## (110)-oriented silicon with hydrogen surface termination outside the reaction site, band of the bend of SiH bonded to two Cl and Si (the higher in wavenumber of 2 such; one mode per cell) at the reacting site after the step SiHCl3(g) → SiHCl2* + Cl* (at two bonded surface atoms (bare Si and bare Si)), in-plane cell area of 1.3 nm²
r2SCAN+rVV10 results
remark: not checked against measurements; this method's intensities are noisy on Si and Ge, and weak ones by twofold or more; the product may have lower forms
IR intensity per cell with the field normal to the surface: 0.8 km/mol

## (101) facet of SiO₂ (α-cristobalite) terminated by OCH₃ at an areal density of 4.9 nm⁻², band of the antisymmetric C-H stretch of CH3 bonded to O (16 modes per cell), in-plane cell area of 1.6 nm²
DFT (PBEsol) results
remark: not checked against measurements
IR intensity per cell with the field normal to the surface: 60 km/mol